Relaxed structures from a DFT study of these cases:
- bulk polar (Pca21) Hf0.5Zr0.5O2; ordered alloy, stress-free
- bulk hcp Ru; stress-free
- a shorted capacitor of polar (Pca21) Hf0.5Zr0.5O2 (111) between Ru(0001) electrodes; 6 cation planes thick, ordered alloy, hcp Ru strained to fit the film, abrupt single-domain model

They can include metastable forms, forms that only their symmetry keeps from distorting, and reference structures, such as a clean host or a free molecule. Many lattices were held, and may come from another functional. Learned potentials proposed many of the starting structures, and made any amorphous part.

A periodic stack of film and electrode (10 Hf, 48 O, 42 Ru and 14 Zr atoms), relaxed in r2SCAN+rVV10 with its third lattice vector free:
114
Lattice="-3.4862 6.227 0 -7.2698 0 0 1.1048 -1.2489 30.8645" pbc="T T T"
Hf -8.937 3.224 0.151
O -3.505 1.998 0.477
O -9.022 5.386 0.911
O -6.923 2.94 0.953
O -0.634 0.4 1.697
O -4.577 3.769 1.911
O -3.312 0 2.057
O -1.849 3.205 2.25
Hf -3.545 2.045 2.737
O -5.462 1.173 2.757
Zr -7.272 2.097 2.881
Zr -8.66 5.28 2.981
Hf -5.156 5.349 3.071
O -6.926 4.114 3.489
O -1.752 1.212 3.797
O -3.211 5.115 3.866
O -4.095 2.542 4.618
O -8.059 5.852 4.943
O -6.82 2.121 5.053
O -5.339 5.33 5.201
O -8.952 3.303 5.658
Hf -7.006 4.146 5.718
Zr -3.494 4.219 5.824
Zr -1.398 1.17 5.911
Hf -5.153 1.254 6.014
O -6.93 0.007 6.433
O -5.22 3.334 6.744
O -3.209 1.029 6.819
O -7.576 4.645 7.594
O -8.061 1.755 7.878
O -3.028 4.238 7.989
O -5.341 1.222 8.143
O -5.171 5.43 8.574
Hf -7.013 0.04 8.663
Zr -3.498 0.11 8.775
Zr -4.882 3.302 8.857
Hf -8.637 3.376 8.963
O -3.146 2.125 9.384
O -8.717 5.457 9.707
O -6.688 3.145 9.777
O -0.333 0.553 10.535
O -4.242 3.922 10.775
O -3.025 0.099 10.934
O -8.814 3.352 11.101
O -5.167 1.311 11.532
Hf -3.228 2.161 11.575
Zr -6.993 2.215 11.712
Zr -8.345 5.4 11.817
Hf -4.838 5.479 11.945
O -6.579 4.229 12.362
O -1.493 1.35 12.655
O -2.885 5.364 12.755
O -3.908 2.838 13.333
O -4.146 -0.172 13.737
O -6.578 2.183 13.863
O -5 5.516 14.129
O -8.612 3.543 14.356
Zr -6.717 4.281 14.594
Zr -1.049 1.311 14.747
Zr -3.212 4.28 14.682
Zr -4.87 1.371 14.792
O -6.534 0.126 15.383
O -2.932 1.73 15.447
O -5.004 3.408 15.504
Ru -5.881 0.439 17.425
Ru -1.123 -0.366 17.543
Ru -3.078 1.416 17.474
Ru -7.814 2.354 17.518
Ru -5.197 3.248 17.521
Ru -7.259 4.959 17.499
Ru -2.513 4.09 17.571
Ru -2.678 -0.091 19.547
Ru -7.322 0.822 19.548
Ru -4.717 1.687 19.499
Ru -2.082 2.577 19.569
Ru -6.754 3.495 19.572
Ru -4.115 4.366 19.571
Ru -8.768 5.267 19.575
Ru -5.768 0.532 21.648
Ru -3.168 1.407 21.641
Ru -5.186 3.175 21.649
Ru -1.12 -0.37 21.653
Ru -7.807 2.302 21.657
Ru -2.57 4.071 21.66
Ru -7.223 4.966 21.669
Ru -2.66 -0.084 23.773
Ru -7.337 0.806 23.79
Ru -4.711 1.69 23.78
Ru -2.089 2.592 23.803
Ru -6.749 3.458 23.8
Ru -4.118 4.363 23.805
Ru -8.788 5.243 23.793
Ru -1.129 -0.384 25.928
Ru -5.784 0.518 25.874
Ru -3.159 1.404 25.869
Ru -7.832 2.271 25.924
Ru -5.166 3.174 25.902
Ru -7.207 4.969 25.873
Ru -2.576 4.077 25.954
Ru -5.19 -0.886 27.916
Ru -2.663 -0.11 27.897
Ru -0.051 0.74 27.94
Ru -4.682 1.689 27.87
Ru -6.719 3.442 27.874
Ru -2.142 2.575 27.985
Ru -4.196 4.33 28.018
O -6.693 3.193 29.838
O -4.528 -0.186 30.026
O 0.04 0.368 29.984
O -2.169 2.933 30.09
O -4.345 4.087 30.384
Hf -2.416 4.935 30.716
Zr -4.078 1.931 30.756
Zr -6.226 4.953 30.787

A periodic stack of film and electrode (10 Hf, 48 O, 42 Ru and 14 Zr atoms), relaxed in r2SCAN+rVV10 with its third lattice vector free:
114
Lattice="-3.4862 6.227 0 -7.2698 0 0 1.6631 1.4107 30.876" pbc="T T T"
Zr -8.936 3.219 0.129
O -3.521 1.995 0.479
O -6.906 2.916 0.942
O -9.009 5.398 0.914
O -0.644 0.411 1.698
O -4.571 3.779 1.905
O -6.796 6.234 2.061
O -1.844 3.212 2.255
Hf -3.544 2.055 2.735
O -5.461 1.178 2.768
Zr -7.272 2.102 2.884
Zr -8.655 5.286 2.983
Hf -5.154 5.354 3.071
O -6.921 4.118 3.488
O -1.749 1.219 3.802
O -3.208 5.123 3.867
O -4.092 2.55 4.619
O -8.055 5.856 4.947
O -6.816 2.129 5.057
O -5.336 5.337 5.203
O -1.679 3.31 5.662
Hf -7.001 4.153 5.72
Zr -3.489 4.227 5.824
Zr -1.394 1.177 5.912
Hf -5.148 1.261 6.014
O -3.142 6.241 6.436
O -5.213 3.341 6.747
O -3.205 1.035 6.822
O -7.569 4.651 7.598
O -0.787 1.762 7.883
O -3.023 4.245 7.993
O -5.336 1.23 8.145
O -5.165 5.437 8.581
Hf -3.223 6.275 8.662
Zr -6.979 6.344 8.777
Zr -4.875 3.309 8.859
Hf -1.361 3.384 8.965
O -3.141 2.132 9.388
O -8.712 5.464 9.709
O -6.683 3.153 9.783
O -0.326 0.558 10.539
O -4.242 3.925 10.783
O -6.507 6.332 10.938
O -1.539 3.36 11.105
O -5.163 1.314 11.537
Hf -3.222 2.166 11.58
Zr -6.99 2.218 11.71
Zr -8.346 5.409 11.821
Hf -4.831 5.488 11.947
O -6.575 4.237 12.376
O -1.486 1.357 12.658
O -2.884 5.36 12.755
O -3.907 2.823 13.344
O -7.635 6.051 13.744
O -6.569 2.2 13.859
O -5.002 5.517 14.135
O -1.334 3.547 14.381
Hf -6.706 4.285 14.554
Zr -3.209 4.284 14.696
Zr -1.044 1.319 14.755
Hf -4.866 1.387 14.773
O -2.72 6.371 15.344
O -2.945 1.709 15.435
O -5.025 3.402 15.487
Ru -9.4 6.648 17.401
Ru -3.115 1.397 17.463
Ru -0.584 2.332 17.511
Ru -5.234 3.236 17.509
Ru -7.294 4.936 17.479
Ru -4.654 5.841 17.533
Ru -2.564 4.073 17.563
Ru -4.759 1.666 19.482
Ru -6.21 6.119 19.535
Ru -3.578 7.026 19.535
Ru -2.122 2.555 19.562
Ru -6.797 3.478 19.558
Ru -4.153 4.348 19.561
Ru -1.54 5.245 19.56
Ru -3.214 1.382 21.631
Ru -0.572 2.275 21.646
Ru -5.23 3.152 21.633
Ru -4.652 5.842 21.642
Ru -9.294 6.737 21.632
Ru -2.608 4.057 21.65
Ru -7.266 4.954 21.65
Ru -4.756 1.663 23.78
Ru -2.12 2.56 23.77
Ru -6.798 3.452 23.781
Ru -4.173 4.336 23.761
Ru -1.546 5.242 23.791
Ru -6.21 6.11 23.78
Ru -3.568 7.015 23.794
Ru -3.179 1.391 25.859
Ru -0.587 2.258 25.914
Ru -5.242 3.165 25.861
Ru -2.616 4.055 25.856
Ru -7.288 4.925 25.912
Ru -4.626 5.821 25.886
Ru -2.032 6.724 25.943
Ru -4.651 1.762 27.898
Ru -2.122 2.542 27.885
Ru -6.777 3.392 27.922
Ru -4.139 4.342 27.855
Ru -6.176 6.094 27.863
Ru -1.597 5.221 27.975
Ru -3.654 6.976 28.006
O -6.15 5.871 29.83
O -3.944 2.473 29.994
O 0.597 3.027 29.961
O -1.624 5.59 30.078
O -3.801 6.739 30.388
Zr -1.85 7.598 30.72
Zr -3.518 4.59 30.753
Zr -5.662 7.615 30.798
